Computed values

4H-carborundum, $\mathrm{Mg_{Si}}$-$\mathrm{C_{i}}$ pair, Si site with quasi-cubic stacking, spin magnetic moments of 1 μB in the +1 charge state and 0 μB in the 0 charge state, with the 0 state in a metastable atomic configuration by HSE06 (remark: it has rearranged away from the named sites) -> E(+/0) - E$_{VBM}$ 1.16 eV, E$_{CBM}$ - E(+/0) 1.99 eV
sphalerite-type cadmium(II) telluride, $\mathrm{Mo_{i}}$ defect by r2SCAN+rVV10 with HSE06 band edges (remark: a lower state may be missing; spin-orbit coupling matters here, and is left out; less sure for a partly filled d or f shell; a charge may not be stable; an unsure finite-size correction) -> E(3+/2+) - E$_{VBM}$ 0.17 eV, E$_{CBM}$ - E(3+/2+) 1.40 eV
wurtzite zinc monoxide, $\mathrm{N_{O}}$-$\mathrm{V_{Zn}}$ pair, spin-polarized, total moment 2 μB at charge state +1 and 1 μB at charge state 0, not the lowest-energy structure but a metastable one at charge state +1 by r2SCAN (remark: one charge is never the lowest (negative U); this method missed its lab check) -> E(+/0) - E$_{VBM}$ 0.93 eV, E$_{CBM}$ - E(+/0) 0.32 eV
cuprite red copper oxide, $\mathrm{Mg_{Cu}}$ defect, spin state with total moment 0 μB for defect charge +1 and 1 μB for defect charge 0 by HSE06 (remark: it has rearranged away from the named sites) -> E(+/0) - E$_{VBM}$ 1.52 eV, E$_{CBM}$ - E(+/0) 0.51 eV
boron ad-atom on a single freestanding sheet of 2H-phase MoSe$_2$ by r2SCAN+rVV10+SOC (remark: the same atoms are lower as another defect; such values missed their lab check) -> E(2+/+) - E$_{VBM}$ -0.67 eV, E$_{CBM}$ - E(2+/+) 2.13 eV, (+2/+1) transition level referenced to vacuum -6.15 eV, E(+/0) - E$_{VBM}$ 0.66 eV, E$_{CBM}$ - E(+/0) 0.80 eV, (+1/0) transition level referenced to vacuum -4.82 eV
cubic lanthanum sesquioxide, $\mathrm{Ar_{i}}$ defect by HSE06 (remark: the carriers may be the host's own; a lower state may be missing; r2SCAN misplaces the host's 4f levels; a charge may not be stable; the host's gap may be too narrow; the guest may have taken a host atom's site; this method missed its lab check) -> E(2+/0) - E$_{VBM}$ 0.23 eV, E$_{CBM}$ - E(2+/0) 4.72 eV
tetragonal SrTiO3 (I4/mcm), W on Ti's site, net spin 0 μB at charge +2 and 1 μB at charge +1 by DD-r2SCAN (remark: depends on the cell's size; may include a distortion of the host itself) -> E(2+/+) - E$_{VBM}$ 3.46 eV, E$_{CBM}$ - E(2+/+) 0.29 eV
hafnium zirconate (No. 2), $\mathrm{Mn_{Hf}}$ defect, ordered alloy by DD-RSH-CAM (remark: less sure for a partly filled d or f shell; the carriers may be the host's own; a charge may not be stable; this method missed its lab check) -> E(3+/+) - E$_{VBM}$ 1.42 eV, E$_{CBM}$ - E(3+/+) 5.11 eV